PBEsol predicts that WVNb (P3m1) has an electron-phonon resistivity at 300 K of 13.6 micro-ohm cm.